Calculated properties

gaseous Zr(MeCp), name: (methylcyclopentadienyl)zirconium by ωB97M-V//ωB97X-D3(BJ) (remark: a ground state's spin is unsure) -> Zr 4d character of the vertically ionized orbital 81 %, C 2p character of the vertically ionized orbital 8 %, Zr 5s character of the vertically ionized orbital 7 %, root-mean-square radius of the orbital emptied on vertical ionisation 1.7 Å
gaseous ZrCp(NH2)2, name: diamido(cyclopentadienyl)zirconium by ωB97M-V//ωB97X-D3(BJ) -> Zr 4d character of the vertically ionized orbital 73 %, Zr 5s character of the vertically ionized orbital 18 %, C 2p character of the vertically ionized orbital 4 %, root-mean-square radius of the orbital emptied on vertical ionisation 1.7 Å